First-principles data

tetragonal MnVRh2 [P4/mmm, No. 123], superlattice with 2/2 periodicity
functional: PBEsol+DMFT
remark: not the ground state
highest long-lived on-site d-electron moment in the paramagnetic (PM) phase: 3.035 μB
instantaneous d-shell moment (maximum over sites): 3.346 μB

Ni6CuAu [P2/m], 1 + 1 superlattice
functional: PBEsol+DMFT
highest long-lived on-site d-electron moment in the paramagnetic (PM) phase: 0.372 μB
instantaneous d-shell moment (maximum over sites): 1.028 μB
ratio of the quasiparticle effective mass to the band mass: 2.431

tetragonal chromium monoboride
functional: PBEsol+DMFT
highest long-lived on-site d-electron moment in the paramagnetic (PM) phase: 0.160 μB
instantaneous d-shell moment (maximum over sites): 1.861 μB
ratio of the quasiparticle effective mass to the band mass: 1.229

tetragonal W8CoNi [P4/m, No. 83], superlattice with 1/1 periodicity
functional: PBEsol+DMFT
highest long-lived on-site d-electron moment in the paramagnetic (PM) phase: 0.908 μB
instantaneous d-shell moment (maximum over sites): 1.647 μB
ratio of the quasiparticle effective mass to the band mass: 1.591

tetragonal Nb2Fe [I4/mmm, No. 139]
functional: PBEsol+DMFT
highest long-lived on-site d-electron moment in the paramagnetic (PM) phase: 0.695 μB
instantaneous d-shell moment (maximum over sites): 1.882 μB
ratio of the quasiparticle effective mass to the band mass: 1.712

tetragonal Ti2CrCo [P4/mmm, No. 123]
functional: PBEsol+DMFT
highest long-lived on-site d-electron moment in the paramagnetic (PM) phase: 0.491 μB
instantaneous d-shell moment (maximum over sites): 2.034 μB
ratio of the quasiparticle effective mass to the band mass: 1.409

IrNi4 [I4/m]
functional: PBEsol+DMFT
highest long-lived on-site d-electron moment in the paramagnetic (PM) phase: 0.174 μB
instantaneous d-shell moment (maximum over sites): 1.052 μB
ratio of the quasiparticle effective mass to the band mass: 1.554

rhombohedral AuNiO2 [R-3m, No. 166]
functional: PBEsol+DMFT
highest long-lived on-site d-electron moment in the paramagnetic (PM) phase: 1.581 μB
instantaneous d-shell moment (maximum over sites): 1.743 μB
ratio of the quasiparticle effective mass to the band mass: 4.143

MnFeCo2Si2 [Pmc21], 1 + 1 superlattice
functional: PBEsol+DMFT
highest long-lived on-site d-electron moment in the paramagnetic (PM) phase: 2.697 μB
instantaneous d-shell moment (maximum over sites): 3.045 μB

rhombohedral Sc4Os3Ru3Co2 [R-3m, No. 166], superlattice with 1/1 periodicity
functional: PBEsol+DMFT
highest long-lived on-site d-electron moment in the paramagnetic (PM) phase: 0.386 μB
instantaneous d-shell moment (maximum over sites): 1.533 μB
ratio of the quasiparticle effective mass to the band mass: 1.295

CuRuAl2 [P4/mmm], 1 + 1 superlattice
functional: PBEsol+DMFT
highest long-lived on-site d-electron moment in the paramagnetic (PM) phase: 0.048 μB
instantaneous d-shell moment (maximum over sites): 1.345 μB
ratio of the quasiparticle effective mass to the band mass: 1.056

Mo2SiP [Pmc21], 1 + 1 superlattice
functional: PBEsol+DMFT
highest long-lived on-site d-electron moment in the paramagnetic (PM) phase: 0.138 μB
instantaneous d-shell moment (maximum over sites): 1.755 μB
ratio of the quasiparticle effective mass to the band mass: 1.135

hexagonal HfRuSi [P-6m2, No. 187]
functional: PBEsol+DMFT
highest long-lived on-site d-electron moment in the paramagnetic (PM) phase: 0.075 μB
instantaneous d-shell moment (maximum over sites): 1.460 μB
ratio of the quasiparticle effective mass to the band mass: 1.056

HfTiCo2Pd2In2 [P4/nmm], 2 + 2 superlattice
functional: PBEsol+DMFT
highest long-lived on-site d-electron moment in the paramagnetic (PM) phase: 0.507 μB
instantaneous d-shell moment (maximum over sites): 1.599 μB
ratio of the quasiparticle effective mass to the band mass: 1.712

TaNb2Ge2 [P4/mbm]
functional: PBEsol+DMFT
highest long-lived on-site d-electron moment in the paramagnetic (PM) phase: 0.061 μB
instantaneous d-shell moment (maximum over sites): 1.717 μB
ratio of the quasiparticle effective mass to the band mass: 1.052

tetragonal HfTiGe [P4/nmm, No. 129]
functional: PBEsol+DMFT
highest long-lived on-site d-electron moment in the paramagnetic (PM) phase: 0.282 μB
instantaneous d-shell moment (maximum over sites): 1.658 μB
ratio of the quasiparticle effective mass to the band mass: 1.224

tetragonal TaFe2Ni2Zn [P-4m2, No. 115], superlattice with 2/2 periodicity
functional: PBEsol+DMFT
highest long-lived on-site d-electron moment in the paramagnetic (PM) phase: 0.644 μB
instantaneous d-shell moment (maximum over sites): 1.866 μB
ratio of the quasiparticle effective mass to the band mass: 1.724

hexagonal NbTaGa [P6_3/mmc, No. 194]
functional: PBEsol+DMFT
highest long-lived on-site d-electron moment in the paramagnetic (PM) phase: 0.067 μB
instantaneous d-shell moment (maximum over sites): 1.745 μB
ratio of the quasiparticle effective mass to the band mass: 1.053

B2 rhodium aluminide [Pm-3m, No. 221]
functional: PBEsol+DMFT
highest long-lived on-site d-electron moment in the paramagnetic (PM) phase: 0.041 μB
instantaneous d-shell moment (maximum over sites): 1.120 μB
ratio of the quasiparticle effective mass to the band mass: 1.071

tetragonal TaFe2Pt [P4/mmm, No. 123]
functional: PBEsol+DMFT
highest long-lived on-site d-electron moment in the paramagnetic (PM) phase: 0.782 μB
instantaneous d-shell moment (maximum over sites): 1.909 μB
ratio of the quasiparticle effective mass to the band mass: 1.976

hexagonal Ni3Sb [P6_3/mmc, No. 194]
functional: PBEsol+DMFT
highest long-lived on-site d-electron moment in the paramagnetic (PM) phase: 0.086 μB
instantaneous d-shell moment (maximum over sites): 0.975 μB
ratio of the quasiparticle effective mass to the band mass: 1.510

orthorhombic Sr4NiCo3 [Pmm2, No. 25]
functional: PBEsol+DMFT
highest long-lived on-site d-electron moment in the paramagnetic (PM) phase: 0.849 μB
instantaneous d-shell moment (maximum over sites): 1.491 μB
ratio of the quasiparticle effective mass to the band mass: 2.500

tetragonal Fe2Co2Al3Si [P4/mmm, No. 123], superlattice with 4/4 periodicity
functional: PBEsol+DMFT
highest long-lived on-site d-electron moment in the paramagnetic (PM) phase: 0.435 μB
instantaneous d-shell moment (maximum over sites): 1.665 μB
ratio of the quasiparticle effective mass to the band mass: 1.488

rutile niobium(IV) oxide [P4_2/mnm, No. 136]
functional: PBEsol+DMFT
highest long-lived on-site d-electron moment in the paramagnetic (PM) phase: 0.167 μB
instantaneous d-shell moment (maximum over sites): 1.439 μB
ratio of the quasiparticle effective mass to the band mass: 1.168

orthorhombic Co3Ni3Pt2 [Pmmn, No. 59], superlattice with 2/2 periodicity
functional: PBEsol+DMFT
highest long-lived on-site d-electron moment in the paramagnetic (PM) phase: 1.062 μB
instantaneous d-shell moment (maximum over sites): 1.713 μB
ratio of the quasiparticle effective mass to the band mass: 2.357

tetragonal SrCaRh2O2 [P-4m2, No. 115], superlattice with 1/1 periodicity
functional: PBEsol+DMFT
highest long-lived on-site d-electron moment in the paramagnetic (PM) phase: 0.283 μB
instantaneous d-shell moment (maximum over sites): 1.165 μB
ratio of the quasiparticle effective mass to the band mass: 1.398

tetragonal NiPtAuZn [P4/mmm, No. 123], superlattice with 1/1 periodicity
functional: PBEsol+DMFT
highest long-lived on-site d-electron moment in the paramagnetic (PM) phase: 0.456 μB
instantaneous d-shell moment (maximum over sites): 1.016 μB
ratio of the quasiparticle effective mass to the band mass: 2.227

CrFeGe2 [Fm-3m]
functional: PBEsol+DMFT
highest long-lived on-site d-electron moment in the paramagnetic (PM) phase: 1.430 μB
instantaneous d-shell moment (maximum over sites): 2.349 μB
ratio of the quasiparticle effective mass to the band mass: 2.186

orthorhombic FeCo4Pt [Amm2, No. 38]
functional: PBEsol+DMFT
highest long-lived on-site d-electron moment in the paramagnetic (PM) phase: 2.019 μB
instantaneous d-shell moment (maximum over sites): 2.493 μB

rhombohedral Hf3Nb3Sn2 [R32, No. 155], superlattice with 1/1 periodicity
functional: PBEsol+DMFT
highest long-lived on-site d-electron moment in the paramagnetic (PM) phase: 0.190 μB
instantaneous d-shell moment (maximum over sites): 1.764 μB
ratio of the quasiparticle effective mass to the band mass: 1.091

tetragonal Ti2Cr [I4/mmm, No. 139]
functional: PBEsol+DMFT
highest long-lived on-site d-electron moment in the paramagnetic (PM) phase: 0.516 μB
instantaneous d-shell moment (maximum over sites): 2.031 μB
ratio of the quasiparticle effective mass to the band mass: 1.304

A15 vanadium-gallium [Pm-3n, No. 223]
functional: PBEsol+DMFT
highest long-lived on-site d-electron moment in the paramagnetic (PM) phase: 0.457 μB
instantaneous d-shell moment (maximum over sites): 1.937 μB
ratio of the quasiparticle effective mass to the band mass: 1.422